{"formula": "α-cristobalite SiO2(101) with 4.9 single silanols per nm²", "case": "surface O atom (bonded to Si, and to Al of the adsorbate; 0.3 Å below the adsorbate-free surface's top heavy atom) beside the adsorbed product of the step O-AlMe2* + NH3 → O-AlMe(NH2)* + CH4 (earlier: AlMe3 monomer binds at O-H and loses Me as CH4), coverage 0.61 per nm²", "xc": "PBEsol ΔSCF on r2SCAN+rVV10 geometries", "remark": "its lab check passed, but had no case like this; the product may have lower forms", "oxygen 1s ionisation energy referred to the adsorbate-free surface's vacuum level after calibration against a single measured line [eV]": 536.73, "O 1s binding energy shift relative to the substrate peak [eV]": -1.21}
{"formula": "amorphous Al2O3 with 7.2 OH per nm²", "case": "surface O atom (bonded to 2 Al; 2.2 Å below the adsorbate-free surface's top heavy atom) beside reacted CF2 (turned into CH2F2O (with H2O from the slab, with no bond to the surface)), coverage 0.90 per nm²", "xc": "HSE06 ΔSCF on r2SCAN+rVV10 geometries", "remark": "its lab check passed, but had no case like this; one small patch, and a learned potential made the glass; the surface is metastable, as it has a lower form; other products may be lower", "oxygen 1s ionisation energy referred to the adsorbate-free surface's vacuum level after calibration against a single measured line [eV]": 535.52, "O 1s binding energy shift relative to the substrate peak [eV]": -0.47}
{"formula": "hydroxylated m-HfO2(-111) slab with 2.3 singly coordinated and 2.3 bridge-bonded OH groups per nm² of surface", "case": "surface O atom (bonded to H and Hf, and to Hf of the adsorbate; donating an H bond to I; 0.1 Å above the adsorbate-free surface's top heavy atom) beside the adsorbed product of the step O-H* + HfI4 → O-HfI3* + HI, coverage 0.76 per nm²", "xc": "PBEsol ΔSCF on r2SCAN+rVV10 geometries", "remark": "its lab check passed, but had no case like this; the product may have lower forms", "oxygen 1s ionisation energy referred to the adsorbate-free surface's vacuum level after calibration against a single measured line [eV]": 536.71, "O 1s binding energy shift relative to the substrate peak [eV]": 1.37}
{"formula": "pristine cobalt (0001) substrate", "case": "O atom (in CH3O2S; bonded to S, and to Co of the surface) of reacted MeSO3H (split into CH3O2S (on Co) and OH (on Co)), coverage 1.19 per nm²", "xc": "r2SCAN ΔSCF on r2SCAN+rVV10 geometries", "remark": "its lab check passed, but had no case like this; other products may be lower", "binding energy E_b of the oxygen 1s level with respect to the Fermi energy after calibration to one experimental line [eV]": 530.87}
{"formula": "amorphous InGaZnO4 with 6.9 OH groups/nm²", "case": "O atom (bonded to H and C; donating an H bond to O) of intact adsorbed acetic acid, coverage 0.86 per nm²", "xc": "r2SCAN ΔSCF on r2SCAN+rVV10 geometries", "remark": "its lab check passed, but had no case like this; one small patch, and a learned potential made the glass; the surface is metastable, as it has a lower form", "oxygen 1s ionisation energy referred to the adsorbate-free surface's vacuum level after calibration against a single measured line [eV]": 538.30, "O 1s binding energy shift relative to the substrate peak [eV]": 3.76, "O 1s initial-state shift vs. the substrate line [eV]": 2.10, "relaxation contribution to the O 1s chemical shift with respect to the substrate peak [eV]": 1.66}
{"formula": "Mo(110), with half a layer of O in threefold hollows (2×1)", "case": "surface O atom (bonded to 3 Mo, and to Si of the adsorbate; 0.1 Å above the adsorbate-free surface's top heavy atom) beside intact adsorbed SiMe2(NMe2)2, coverage 0.89 per nm²", "xc": "RPBE ΔSCF on r2SCAN+rVV10 geometries", "remark": "its lab check passed, but had no case like this", "binding energy E_b of the oxygen 1s level with respect to the Fermi energy after calibration to one experimental line [eV]": 530.90}
{"formula": "Ru(0001)-p(2×2)-O (θ = 1/4, hcp sites)", "case": "surface O atom (bonded to 3 Ru, and to Ta of the adsorbate; 0.1 Å above the adsorbate-free surface's top heavy atom) beside intact adsorbed TaCl5, coverage 0.99 per nm²", "xc": "RPBE ΔSCF on r2SCAN+rVV10 geometries", "remark": "its lab check passed, but had no case like this", "binding energy E_b of the oxygen 1s level with respect to the Fermi energy after calibration to one experimental line [eV]": 531.06}